At the r2SCAN on HSE06 geometries level, the (S_O–S_O) defect complex in m-hafnium oxide (charge -1, spin 1/2, on the O site with 3 Hf at a mean 2.08 Å and the O site with 3 Hf at a mean 2.08 Å, about C1 symmetry, nucleus: O with 3 Hf at 2.00 to 2.13 Å, 3.28 Å from the atom with the most spin) shows a quadrupole coupling eQVzz/h of ¹⁷O of 0.85 MHz and a net spin on the atom (in its Voronoi cell) of 0.067 electrons.

According to r2SCAN on HSE06 geometries, the (Ca_Al–F_O) defect complex in α-alumina in #167 (charge +1, spin 1/2, about C1 symmetry, nucleus: O with 3 Al at 1.86 to 1.95 Å, 1 O at 2.12 Å and 1 Ca at 2.13 Å, 2.12 Å from the atom with the most spin) has a quadrupole coupling eQVzz/h of ¹⁷O of -5.85 MHz and a net spin on the atom (in its Voronoi cell) of 0.403 electrons.

At the r2SCAN on HSE06 geometries level, the (Cl_O–La_Zr) defect complex in monoclinic zirconia (charge +1, spin 1/2, on the O site with 3 Zr at a mean 2.09 Å, about C1 symmetry, nucleus: O with 3 Zr at 2.03 to 2.18 Å, 2.65 Å from the atom with the most spin) (remark: this charge is never the stable one) shows a quadrupole coupling eQVzz/h of ¹⁷O of -0.91 MHz and a net spin on the atom (in its Voronoi cell) of 0.056 electrons.